Computed values

Compound & Space group & System & Theory & Remark & Segregation energy to the dislocation for charge state -1, sign chosen so that positive means attraction [eV] \\
\hline
silicon (Si) & Fd-3m & substitutional B on the Si site at the 90° Shockley partial dislocation, Burgers vector 1/6⟨112⟩, line along ⟨110⟩, glide plane (111), core structure: glide set, with the single-period reconstruction, one defect per 15.4 Å of line & r2SCAN meta-GGA & this method missed its lab check & 0.43 \\